Simulation summary

[r2SCAN] Ga2Sc3Zn (P4/mmm): cell volume per atom = 18.5 Å3/atom
[r2SCAN+rVV10] AsAuSr2 (Fm-3m): cell volume per atom = 27.0 Å3/atom